Simulation summary

Pd4Zn2GaSn [P4/mmm], neutral Pd on the Zn site (14-fold site), 32-atom cell / DFT-r2SCAN (remark: doubtful: the average over energy may be far from the value at the Fermi level itself, and can even change the other way) / D(E) averaged from about 0.4 eV below to about 0.4 eV above EF: 0.344 states/eV per atom
AgCrTiS4 [I212121], Bi-on-Ti substitution, 1 in 4 / HISS (remark: doubtful) / theoretical energy gap between occupied and unoccupied states: 0.139 eV / total spin moment ms of the cell: 11 μB / maximum spin magnetic moment on a single atom: 2.986 μB